Simulation summary

- trigonal Li1 Sc1 Se1 Te1 in P3m1, trigonal: r2SCAN+rVV10 in-plane (ab) hole effective mass 0.30 m₀, hole effective mass along [001] 3.9 m₀
- monoclinic Al1 La1 Mg11 in C2/m, monoclinic: r2SCAN meta-GGA magnitude of e²qQ/h at the Al site 2.62 MHz, highest nuclear quadrupole resonance frequency of aluminum 0.749 MHz
- orthorhombic Ga4 Mg1 Pd1 in Cmcm, orthorhombic: r2SCAN meta-GGA CIELAB lightness L* 89, color coordinate a* -1, b* value -1, C* value in CIELAB color space 1
- tetragonal Br2 In2 O5 Ra3 in I4/mmm, tetragonal: r2SCAN meta-GGA mean atoms-in-molecules (AIM) basin volume for Ra 27.1 Å^3, mean atoms-in-molecules (AIM) basin volume for In 12.7 Å^3, mean atoms-in-molecules (AIM) basin volume for O 14.7 Å^3, mean atoms-in-molecules (AIM) basin volume for Br 35.7 Å^3
- trigonal Co1 Ir1 O6 Pt1 in P3̄1c, trigonal: r2SCAN+U magnetic moment on the cobalt atom 2.54 Bohr magnetons, magnetic moment on the platinum atom -0.11 Bohr magnetons, magnetic moment on the iridium atom -0.94 Bohr magnetons, magnetic moment on the oxygen atom -0.18 Bohr magnetons
- monoclinic cesium tetrafluoroarsenate(III) in P2₁, monoclinic: r2SCAN meta-GGA C44 2.7 GPa, C55 5.9 GPa, C66 9.4 GPa, C15 2.4 GPa, C25 -0.1 GPa, C35 5.4 GPa
- CsSn2Br5 in I4/mcm: r2SCAN+rVV10 avg. Bader charge (Cs) 0.84 e, avg. Bader charge (Sn) 1.19 e, avg. Bader charge (Br) -0.64 e
- trigonal Nb1 O6 Sn1 Ta1 in P3̄1c, trigonal: r2SCAN meta-GGA magnitude of e²qQ/h at the O site 1.44 MHz, highest nuclear quadrupole resonance frequency of oxygen 0.429 MHz
- tetragonal lanthanum aluminate in I4/mcm, tetragonal: r2SCAN meta-GGA avg. Bader charge (La) 2.15 e, avg. Bader charge (Al) 2.59 e, avg. Bader charge (O) -1.58 e
- Cs2Zn2O3 in C2/m: r2SCAN meta-GGA hull distance 21 meV per atom, E_coh 3.31 eV per atom, calculated density 5.66 g/cm³
- monoclinic H4 Mn1 Rb1 in C2/m, monoclinic: HSE06 hybrid DFT computed band gap 0.76 eV
- gibbsite aluminum hydroxide: r2SCAN+rVV10 E_form -1.91 eV per atom [measured: formation enthalpy = -613.7 kcal/mol for Al2O3(H2O)3 (gibbsite, 298 K)]
- ScPt3Al2 in P63/mmc: r2SCAN meta-GGA density of states at the Fermi energy including spin-orbit interaction 0.23 per eV per atom, atomization energy per atom with SOC 5.66 eV per atom
- monoclinic La4 Pt1 Ru1 in C2/c, monoclinic: r2SCAN meta-GGA volume-normalized absorption cross section of a small nanosphere in water (400–700 nm) 16 μm²/μm³, volume-normalized absorption cross section of a small nanosphere in water (700–1350 nm) 7.6 μm²/μm³
- monoclinic Ca3 Mg1 N2 in C2/m, monoclinic: HSE06 hybrid DFT computed band gap 0.00 eV
- ErIr3B2 in P6/mmm: r2SCAN meta-GGA reflectance at 450 nm 46 %, reflectance at 550 nm 58 %, reflectance at 633 nm 53 %, reflectance at 650 nm 52 %
- Ni2RuIr in I-4m2: r2SCAN meta-GGA resistivity × MFP, worst axis 14.7 ×10⁻¹⁶ Ω m²
- tetragonal Br5 Cl1 Cs2 Zr1 in I4mm, tetragonal: HSE06 hybrid DFT computed smallest valence-to-conduction band separation at the same k-point 3.85 eV, computed E_gap with SO coupling 3.75 eV
- ScHf2Al3 in Imma: r2SCAN meta-GGA per-atom electron population of the occupied Sc(3d) states 1.9, normalized first moment of the occupied Sc 3d projected density of states about E_F -1.66 eV, per-atom electron population of the occupied Hf(5d) states 3.2, normalized first moment of the occupied Hf 5d projected density of states about E_F -1.97 eV, per-atom electron population of the occupied Al(3p) states 2.3, normalized first moment of the occupied Al 3p projected density of states about E_F -2.86 eV
- tetragonal cesium hexafluoroosmate(IV) in I4/mmm, tetragonal, recoil-free γ-ray resonance absorption by osmium-189: r2SCAN meta-GGA Os Mössbauer isomer shift with respect to the ¹⁸⁹Ir source 1.44 mm/s
- Ba2PtGaO6 in R-3m: r2SCAN meta-GGA DOS(E_F) 0.40 per eV per atom
- tetragonal Ge1 Mn1 O6 Ti1 in P4₂nm, tetragonal: r2SCAN+U mean atoms-in-molecules (AIM) basin volume for Mn 6.7 Å^3, mean atoms-in-molecules (AIM) basin volume for Ti 6.7 Å^3, mean atoms-in-molecules (AIM) basin volume for Ge 6.0 Å^3, mean atoms-in-molecules (AIM) basin volume for O 11.3 Å^3
- tetragonal Ba2 Cd1 F2 Sb2 Zn1 in P4̄m2, tetragonal: r2SCAN+rVV10 V/N 24.7 Å³/atom
- tetragonal Ca1 Ir1 Sn3 in I4mm, tetragonal: r2SCAN meta-GGA density of states at the Fermi energy including spin-orbit interaction 0.36 per eV per atom